compound; space group; case; theory; remark; substitution energy [eV]
Mo3TiV8; #156; tantalum on the molybdenum site (Ta(Mo)) (next to 3 Mo, 1 Ti and 12 V), 1 in 9; r2SCAN+SOC; -; -0.5
Ge5SeSnTe5; #1; antimony on the tin site (Sb(Sn)), 1 in 4; HSE06; doubtful: it includes the strain energy of another functional's geometry; 1.3